Calculated properties

monoclinic Hf5TaC6 (C2/m) by GGA-PBEsol => elastic Debye temperature θD 565.9 K
orthorhombic Ca3Cd4 (Immm) by r2SCAN meta-GGA => elastic Debye temperature θD 200.6 K
monoclinic Y3Sc7 (C2/m) by GGA-PBEsol => elastic Debye temperature θD 283.8 K
monoclinic Cd2Zn4SSe5 (Cm) by Stillinger-Weber (force field) => elastic Debye temperature θD 283.8 K